{"formula": "Ho2RuZn3", "sg": "R-3m", "case": "(11-23) surface", "xc": "r²SCAN", "vacuum work function [eV]": 3.49}
{"formula": "(001) Zr₃Os surface", "sg": "I4̄2m, No. 121", "xc": "r²SCAN", "vacuum work function [eV]": 3.29}
{"formula": "(111) B19 WIr surface", "xc": "r²SCAN", "vacuum work function [eV]": 4.94}
{"formula": "(010) TbNiGa₄ surface", "sg": "Cmcm, No. 63", "case": "non-spin-polarized", "xc": "r²SCAN", "vacuum work function [eV]": 4.30}